First-principles data

CF4 adsorbed on 4H-SiC(0001), with one OH on each top Si atom, coverage 1.02 per nm², intact by rev-vdW-DF2//r2SCAN+rVV10 (remark: not checked against measurements; an idealized termination) => adsorption energy (negative if bound) -0.16 eV
BuSH adsorbed on β-Si3N4(0001) with 6.0 F and 6.0 NH per nm², coverage 0.67 per nm², intact by r2SCAN+rVV10 (remark: not checked against measurements) => adsorption energy (negative if bound) -0.56 eV